Computed values

compound  symmetry  case  method  result
VP<sub>4</sub>  C2/c, monoclinic  at 300 K  r2SCAN  median speed (heat carriers along the best direction) 3.4 km/s; median lifetime (heat carriers along the best direction) 17 ps
Ga<sub>4</sub>HgP<sub>4</sub>Se  R3m, rhombohedral  at 600 K  r2SCAN  median speed (heat carriers along the worst direction) 1.7 km/s; median lifetime (heat carriers along the worst direction) 5.1 ps
MnBiSe<sub>2</sub>Br  Pnma, orthorhombic  at 300 K  r²SCAN+rVV10  median speed (heat carriers along the worst direction) 1.2 km/s; median lifetime (heat carriers along the worst direction) 22 ps
AuCuF<sub>5</sub>  P-1, triclinic  at 300 K  r2SCAN  median speed (heat carriers along the worst direction) 1.1 km/s; median lifetime (heat carriers along the worst direction) 2.5 ps
CaCu(SeO3)2  C2/c  at 600 K  r2SCAN  median speed (heat carriers along the worst direction) 1.5 km/s; median lifetime (heat carriers along the worst direction) 3.1 ps
Ca<sub>2</sub>BN<sub>2</sub>H  Pnma, orthorhombic  at 300 K  r2SCAN  median speed (heat carriers along the best direction) 2.6 km/s; median lifetime (heat carriers along the best direction) 3.6 ps
PtRb<sub>2</sub>S<sub>2</sub>  Immm, orthorhombic  at 300 K  r²SCAN+rVV10  median speed (heat carriers along the worst direction) 1.4 km/s; median lifetime (heat carriers along the worst direction) 14 ps
RbAuI<sub>4</sub>O<sub>12</sub>  C2, monoclinic  at 600 K  r2SCAN  median speed (heat carriers along the best direction) 1.2 km/s; median lifetime (heat carriers along the best direction) 2.6 ps
FeBa<sub>3</sub>SbO<sub>7</sub>  I4mm, tetragonal  at 600 K  r²SCAN+U  median speed (heat carriers along the best direction) 2.2 km/s; median lifetime (heat carriers along the best direction) 4.5 ps
CdLuCsTe<sub>3</sub>  Cmcm, orthorhombic  at 300 K  r²SCAN+rVV10  median speed (heat carriers along the best direction) 1.1 km/s; median lifetime (heat carriers along the best direction) 12 ps
ordered W<sub>0.5</sub>Mo<sub>0.5</sub>O<sub>2</sub>  Cmmm, orthorhombic  at 300 K  r²SCAN+U  median speed (heat carriers along the worst direction) 2.4 km/s; median lifetime (heat carriers along the worst direction) 20 ps
Sc<sub>2</sub>SrS<sub>4</sub>  Pnma, orthorhombic  at 300 K  r2SCAN  median speed (heat carriers along the worst direction) 2.4 km/s; median lifetime (heat carriers along the worst direction) 12 ps
ThCuRbS<sub>3</sub>  Cmcm, orthorhombic  at 300 K  r²SCAN+rVV10  median speed (heat carriers along the best direction) 1.5 km/s; median lifetime (heat carriers along the best direction) 9.6 ps
Ga<sub>2</sub>BaTe<sub>2</sub>S<sub>2</sub>  Cccm, orthorhombic  at 300 K  r²SCAN+rVV10  median speed (heat carriers along the best direction) 1.5 km/s; median lifetime (heat carriers along the best direction) 7.4 ps
LiTaO3  P-1  at 300 K  r2SCAN  median speed (heat carriers along the worst direction) 2.1 km/s; median lifetime (heat carriers along the worst direction) 9.5 ps
ZnV3O7  P-1  at 300 K  r²SCAN+U  median speed (heat carriers along the worst direction) 2.3 km/s; median lifetime (heat carriers along the worst direction) 8.5 ps
ZrSe<sub>2</sub>S  P2<sub>1</sub>/m, monoclinic  at 300 K  r²SCAN+rVV10  median speed (heat carriers along the best direction) 2.1 km/s; median lifetime (heat carriers along the best direction) 5.6 ps
AgRuP<sub>2</sub>O<sub>8</sub>  C2/m, monoclinic  at 300 K  r2SCAN  median speed (heat carriers along the best direction) 2.6 km/s; median lifetime (heat carriers along the best direction) 1.6 ps
Cr<sub>4</sub>SrSe<sub>8</sub>  R-3m, rhombohedral  at 300 K  r²SCAN+rVV10  median speed (heat carriers along the best direction) 1.7 km/s; median lifetime (heat carriers along the best direction) 13 ps
Ge<sub>3</sub>SeS<sub>2</sub>  P2<sub>1</sub>/m, monoclinic  at 300 K  r²SCAN+rVV10  median speed (heat carriers along the best direction) 1.7 km/s; median lifetime (heat carriers along the best direction) 4.7 ps
Ga<sub>2</sub>CaTe<sub>4</sub>  Cccm, orthorhombic  at 300 K  r²SCAN+rVV10  median speed (heat carriers along the worst direction) 1.4 km/s; median lifetime (heat carriers along the worst direction) 12 ps
CrMoS4  P-6m2  at 600 K  r²SCAN+rVV10  median speed (heat carriers along the best direction) 3.3 km/s; median lifetime (heat carriers along the best direction) 11 ps
Ti2S  Pnnm  at 600 K  r2SCAN  median speed (heat carriers along the worst direction) 2.7 km/s; median lifetime (heat carriers along the worst direction) 5.1 ps
La<sub>2</sub>OSe<sub>2</sub>  Pnma, orthorhombic  at 600 K  r²SCAN+rVV10  median speed (heat carriers along the best direction) 1.6 km/s; median lifetime (heat carriers along the best direction) 3.8 ps
sillimanite (Al<sub>2</sub>SiO<sub>5</sub>)  -  at 600 K  r2SCAN  median speed (heat carriers along the worst direction) 3.0 km/s; median lifetime (heat carriers along the worst direction) 5.2 ps
VO(SeO3)  P21/c  at 600 K  r²SCAN+U  median speed (heat carriers along the worst direction) 1.9 km/s; median lifetime (heat carriers along the worst direction) 0.48 ps
Y<sub>2</sub>BaS<sub>4</sub>  Pnma, orthorhombic  at 300 K  r²SCAN+rVV10  median speed (heat carriers along the best direction) 2.0 km/s; median lifetime (heat carriers along the best direction) 8.8 ps
MnFeS2  P-4m2  at 300 K  r²SCAN+rVV10  median speed (heat carriers along the best direction) 2.3 km/s; median lifetime (heat carriers along the best direction) 19 ps
SnLa<sub>2</sub>O<sub>2</sub>S<sub>3</sub>  Pnma, orthorhombic  at 300 K  r2SCAN  median speed (heat carriers along the best direction) 2.0 km/s; median lifetime (heat carriers along the best direction) 6.7 ps
PdY<sub>2</sub>O<sub>4</sub>  Pbca, orthorhombic  at 600 K  r2SCAN  median speed (heat carriers along the best direction) 2.3 km/s; median lifetime (heat carriers along the best direction) 2.7 ps
1T-PtSe2  P-3m1  at 300 K  r²SCAN+rVV10  median speed (heat carriers along the worst direction) 0.68 km/s; median lifetime (heat carriers along the worst direction) 41 ps
wolframite-type MnMoO4  P2/c  at 300 K  r²SCAN+U  median speed (heat carriers along the worst direction) 1.9 km/s; median lifetime (heat carriers along the worst direction) 5.0 ps